Calculated properties

MgLu2GeO6 in R3, +1.2% biaxial strain in the (0001) plane by PBEsol (remark: without LO-TO splitting) → maximum zone-center phonon frequency (no LO-TO splitting) 645 cm^-1
rhombohedral MgCd2WO6 in R3, P = 5 GPa by r2SCAN → computed minimum direct energy gap 3.184 eV